Simulation summary

r²SCAN ΔSCF on r²SCAN+rVV10 geometries run on clean Ni(111) surface, surface Ni atom (bonded to 9 Ni, and to C of the adsorbate; 0.1 Å above the adsorbate-free surface's top heavy atom; one of 6 alike) beside reacted Mo(CO)6 (split into C5MoO5 (on Ni) and CO (on Ni)), coverage 1.20 per nm² (remark: its lab check passed, but had no case like this; its calibration, in a metal, may not carry over; other products may be lower; about the mean of a spin-split line) finished: Ni 2p3/2 core-level binding energy (CLBE, Fermi-level reference, aligned to one measured peak) = 852.21 eV